DFT results

PBEsol on r²SCAN+rVV10 geometries run on a shorted capacitor of polar (Pca21) Hf0.5Zr0.5O2 (111) between Ru(0001) electrodes, 6 cation planes thick, ordered alloy, hcp Ru strained to fit the film, abrupt single-domain model, polarization counted from cubic fluorite, with Al in place of the metal of the electrode's first plane at its top interface, polarized away from the top interface (remark: not checked against measurements) finished: out-of-plane electric field in the film (negative if it opposes the polarization) = 5.5 MV/cm
r²SCAN+rVV10 run on metal-ferroelectric-metal stack of (111)-oriented Pca2_1 Hf0.5Zr0.5O2 and Pt(111) electrodes at zero bias, 6 cation planes thick, ordered alloy, fcc Pt strained to fit the film, abrupt single-domain model, polarization counted from cubic fluorite, with Nb in place of all the outermost cations and 1/2 O added for each outermost cation at its top interface, polarized toward the top interface (remark: not checked against measurements; an electrode reconstructed; rough, as the potential in the film isn't linear; the film became distorted at an interface) finished: out-of-plane electric field in the film (negative if it opposes the polarization) = -3.6 MV/cm
r²SCAN+rVV10 run on shorted FeCAP made of (001)-oriented Pca21 ZrO2 and (111)-oriented, titanium-terminated TiN electrodes, 8 cation planes thick, rock-salt TiN strained to fit the film, abrupt single-domain model, polarization counted from cubic fluorite, with 1/2 O removed for each outermost cation at its top interface, polarized toward the top interface (remark: not checked against measurements; a band edge is near the Fermi level in r2SCAN+rVV10, so carriers may spill into the film) finished: out-of-plane electric field in the film (negative if it opposes the polarization) = -3.6 MV/cm
TASK on r²SCAN+rVV10 geometries run on polar Pca2_1 Hf0.5Zr0.5O2(001) slab between the (110) faces of two molybdenum electrodes shorted together, 8-cation-plane ordered alloy film, ε_biaxial = -1%, Mo (bcc) strained to match, abrupt contacts, single-domain state, P vs. cubic fluorite (remark: not checked against measurements) finished: out-of-plane electric field in the film (negative if it opposes the polarization) = 1.0 MV/cm